AlGaSbBi in I2$_{1}$2$_{1}$2$_{1}$, orthorhombic was studied in PBEsol+D3(BJ) (remark: doubtful: it includes the strain energy of another functional's geometry), where its E$_{mix}$ (ref. Ga$_{2}$SbBi and Al$_{2}$SbBi, both I$\bar{4}$2d) equals 4.632 meV/atom.